Calculated properties

- Ru(C6H6)(chd) adsorbed on Ru(0001) precovered with 3.8 CO per nm², 1.59 nm² cell, chd: 1,3-cyclohexadiene: rev-vdW-DF2 net charge of the adsorbed species by Bader analysis 0.13 e, work function shift upon adsorption -1.28 eV, top harmonic vibrational frequency of the adsorbed species 3085 1/cm
- a Ge dangling bond (backed by two Si and one Ge) near the interface of SiO2 on relaxed Si0.75Ge0.25(001), 0.9 Å into the Si0.75Ge0.25 from interface 1, total charge 0, reaction: Ge• + H2 → Ge-H + H: hybrid DFT (HSE06) (remark: one path at one site in one model; the released atom ends up bonded, not free; an end point may not be fully relaxed; this method missed its lab check) ΔE_IS vs. DB⁰ + H2(g) 0.06 eV, energy at the top of the minimum-energy path relative to the unreacted neutral dangling bond and isolated H2 1.30 eV, energy of the final state with respect to the neutral dangling bond plus free H2 0.82 eV, E(separated products) − E(separated reactants) 1.27 eV